Computed values

cobalt disilicide (CoSi2), {100}-microfaceted close-packed step (A step) on the (111) surface, fluorite structure, unreconstructed, terrace ending in a whole Si-Co-Si layer, one layer high, from the vicinal (223) surface with terraces 15.2 Å wide, third lowest-energy edge termination in PBEsol at midway chemical potentials, whose least coordinated atom is Co with 4 neighbours, with 1 fewer Si atom per period than the crystal and its terraces would have, mean over the Co atoms with 7 neighbours within 2.76 Å | DFT-PBEsol | outward displacement from the bulk site (normal to the vicinal surface): 0.00 Å | mean change in its bond lengths from the bulk: -0.6 % | centre of its occupied d states (relative to the Fermi level): -2.17 eV
nickel monoaluminide (NiAl) (Pm-3m), step running along the [001] direction on the (110) facet, (320) vicinal, 10.1 Å terraces, step height 1 layer, no reconstruction, 2nd-lowest-energy edge termination (PBEsol, midpoint μ), min. CN = 8 at Ni, Al deficit 0.5 atoms/period vs bulk + terraces, reported site: Ni with CN = 11 (r_cut = 2.98 Å) | DFT-PBEsol | outward displacement from the bulk site (normal to the vicinal surface): -0.01 Å | mean change in its bond lengths from the bulk: -0.4 % | centre of its occupied d states (relative to the Fermi level): -1.94 eV
copper (Cu) (Fm-3m), step kink (step edge ∥ [011]) on the (100) surface, stepped and kinked (11 -2 1) surface, not reconstructed, inter-kink distance = 7.6 Å, terrace width = 9.3 Å, at the Cu site coordinated by 9 atoms within 3.03 Å | DFT-PBEsol | outward displacement from the bulk site (normal to the vicinal surface): 0.02 Å | mean change in its bond lengths from the bulk: -0.2 % | centre of its occupied d states (relative to the Fermi level): -2.55 eV
Mo (Im-3m), step along [01-1] (that of faces tilted towards (111)) on the (211) surface, unreconstructed, one layer high, from the vicinal (433) surface with terraces 6.3 Å wide, for the Mo atom with 13 neighbours within 3.25 Å | DFT-PBEsol | outward displacement from the bulk site (normal to the vicinal surface): 0.09 Å | mean change in its bond lengths from the bulk: -0.8 % | centre of its occupied d states (relative to the Fermi level): -2.62 eV
ruthenium aluminide (RuAl) (Pm-3m), step running parallel to [011] on Al-terminated (100) terraces, unreconstructed, one layer high, from the vicinal (5 -1 1) surface with terraces 10.5 Å wide, third lowest-energy edge termination in PBEsol at midway chemical potentials, whose least coordinated atom is Al with 7 neighbours, with 1 fewer Al atom per period than the crystal and its terraces would have, for the Al atom with 10 neighbours within 3.09 Å | DFT-PBEsol | outward displacement from the bulk site (normal to the vicinal surface): -0.08 Å | mean change in its bond lengths from the bulk: -1.1 %